First-principles data

S4SnV (001) in P2_1/c, #14, 9.3 Å thick film by r²SCAN (remark: doubtful: so small a gap may close between the k-points) => calculated bandgap energy 0.02 eV
Ti2Nb in I4/mmm by HISS => calculated bandgap energy 0.00 eV [measured: Ti2Nb (phase not stated): band gap = 0 eV (a metal, no gap)]